Calculated properties

β-gallium sesquioxide (space group C2/m), Al–Mg defect pair (Al_Ga–Mg_Ga), charge 0, spin 1/2, on the Ga site with 6 O at a mean 2.00 Å and the Ga site with 6 O at a mean 2.00 Å, about C1 symmetry, nucleus: Ga with 4 O at 1.81 to 1.86 Å, 3.23 Å from the atom with the most spin by DD-PBE0 on HSE06 geometries (remark: the isotropic part lacks core polarization) -> isotropic hf interaction constant a of ⁶⁹Ga -6.09 MHz, dipolar hyperfine coupling T(⁶⁹Ga) (A∥ = A_iso + 2T) 0.54 MHz
hexagonal gallium mononitride, Au on the Ga site, charge 0, spin 1, about Cs symmetry, nucleus: Ga with 4 N at 1.94 to 1.95 Å, 3.23 Å from the atom with the most spin by DD-PBE0 on HSE06 geometries (remark: the ground state is unsure; the isotropic part lacks core polarization) -> isotropic hf interaction constant a of ⁶⁹Ga -23.0 MHz, dipolar hyperfine coupling T(⁶⁹Ga) (A∥ = A_iso + 2T) 1.11 MHz